compound; space group; system; theory; remark; Fermi contact hyperfine parameter a of ¹¹⁵In [MHz]; axial component of the ¹¹⁵In hyperfine tensor, (A∥ − a_iso)/2 [MHz]
bixbyite In2O3; Ia-3; Co on In's site, charge +1, spin 1/2, on the In site with 6 O at a mean 2.18 Å, about S6 symmetry, nucleus: In with 6 O at 2.11 to 2.22 Å, 3.82 Å from the atom with the most spin, mean of 6 alike; PBEsol on HSE06 geometries; the isotropic part lacks core polarization; 4.39; 0.91